{"compound": "TlMo2O2Cl7", "space_group": "Pmmn", "method": "r²SCAN+U+rVV10", "hole eff. mass (b direction) [m₀]": 2.8}
{"compound": "La3AuSiSe7", "space_group": "P6_3, #173", "method": "r²SCAN+rVV10", "hole effective mass in the ab plane [m₀]": 0.93, "mh* (∥ c) [m₀]": 4.3}
{"compound": "C18H10Cl2N4O4", "space_group": "P-1", "method": "r²SCAN+rVV10", "effective hole mass parallel to a [m₀]": 1.7, "effective hole mass along a direction 6 degrees from the crystallographic b axis [m₀]": 30}
{"compound": "SrPb2SnCl8", "space_group": "Pmmm, #47", "method": "r²SCAN+rVV10", "hole eff. mass (b direction) [m₀]": 1.2, "effective hole mass parallel to a [m₀]": 3.7, "mh* (∥ c) [m₀]": 24}
{"compound": "KSrAsCl6", "space_group": "P312, #149", "method": "r²SCAN+rVV10", "hole effective mass in the ab plane [m₀]": 7.9, "mh* (∥ c) [m₀]": 2.8}
{"compound": "Hg(NH2)Cl", "space_group": "Pmma, #51", "method": "r²SCAN+rVV10", "hole eff. mass (b direction) [m₀]": 0.98, "effective hole mass parallel to a [m₀]": 1.0, "mh* (∥ c) [m₀]": 1.3}
{"compound": "RbMnSnBr5", "space_group": "C2/c", "method": "r²SCAN+U+rVV10", "hole mass 3° off the c-axis [m₀]": 0.48, "hole eff. mass (b direction) [m₀]": 3.2, "effective mass of holes at 3° to the bc-plane normal [m₀]": 6.6}
{"compound": "Ba2ThS6", "space_group": "P4_2/nmc, #137", "method": "r²SCAN+rVV10", "hole effective mass in the ab plane [m₀]": 0.65}
{"compound": "C7H7BrO2", "space_group": "P21", "method": "r²SCAN+rVV10", "effective hole mass parallel to a [m₀]": 4.3, "hole eff. mass (b direction) [m₀]": 15}
{"compound": "Ba2OTe", "space_group": "Cmcm", "method": "r²SCAN+rVV10", "effective hole mass parallel to a [m₀]": 0.23, "mh* (∥ c) [m₀]": 1.8, "hole eff. mass (b direction) [m₀]": 12}
{"compound": "ordered K1.5Na0.5BO3", "space_group": "P-3m1, #164", "method": "DFT (r2SCAN)", "hole effective mass in the ab plane [m₀]": 3.6, "mh* (∥ c) [m₀]": 42}
{"compound": "Ruddlesden–Popper K2NiF4", "method": "r²SCAN+U", "hole effective mass in the ab plane [m₀]": 28}
{"compound": "CsBa2I5", "space_group": "Immm, #71", "method": "r²SCAN+rVV10", "effective hole mass parallel to a [m₀]": 5.8, "hole eff. mass (b direction) [m₀]": 9.0, "mh* (∥ c) [m₀]": 15}
{"compound": "BaLu6Ge7O24", "space_group": "P21/m", "method": "DFT (r2SCAN)", "valence-band hole effective mass at an angle of 17° to a [m₀]": 8.5, "hole eff. mass (b direction) [m₀]": 9.6, "valence-band hole effective mass at an angle of 17° to the reciprocal axis c* [m₀]": 18}
{"compound": "Sr11Cd6Sb12", "space_group": "C2/m, #12", "method": "r²SCAN+rVV10", "hole eff. mass (b direction) [m₀]": 0.13, "valence-band hole effective mass at an angle of 24° to the reciprocal axis c* [m₀]": 0.62, "effective hole mass 6° away from the [10−1] direction [m₀]": 1.8}
{"compound": "SrV4O9", "space_group": "P4/n, #85", "method": "r²SCAN+U", "hole effective mass in the ab plane [m₀]": 10}
{"compound": "Rb3InBi2", "space_group": "Ibam, #72", "method": "r²SCAN+rVV10", "mh* (∥ c) [m₀]": 1.1, "effective hole mass parallel to a [m₀]": 1.5, "hole eff. mass (b direction) [m₀]": 6.6}
{"compound": "PbMn3(PO4)3", "space_group": "Imma", "method": "r²SCAN+U", "mh* (∥ c) [m₀]": 4.7, "effective hole mass parallel to a [m₀]": 6.2}
{"compound": "RaAg6F12", "space_group": "R-3m, #166", "method": "DFT (r2SCAN)", "hole effective mass in the ab plane [m₀]": 0.80, "mh* (∥ c) [m₀]": 34}
{"compound": "Sr2YAlTe5", "space_group": "Cmc2_1, #36", "method": "r²SCAN+rVV10", "hole eff. mass (b direction) [m₀]": 0.38, "effective hole mass parallel to a [m₀]": 1.4, "mh* (∥ c) [m₀]": 1.8}
{"compound": "MnHCl4", "space_group": "C2/c, #15", "method": "r²SCAN+U+rVV10", "effective hole mass 2° away from the [10−1] direction [m₀]": 3.2, "effective hole mass 2° away from the [101] direction [m₀]": 40}
{"compound": "Rb2CeBr8", "space_group": "C2/m", "method": "r²SCAN+rVV10", "hole eff. mass (b direction) [m₀]": 0.79, "hole mass 17° off the c-axis [m₀]": 5.9, "effective mass of holes at 17° to the bc-plane normal [m₀]": 17}
{"compound": "Li2MgMnBr6", "space_group": "R3, #146", "method": "r²SCAN+U", "hole effective mass in the ab plane [m₀]": 6.2, "mh* (∥ c) [m₀]": 13}
{"compound": "KCaSiO3(OH)", "space_group": "P21", "method": "DFT (r2SCAN)", "[101] hole mass [m₀]": 1.2, "[10−1] hole mass [m₀]": 2.9}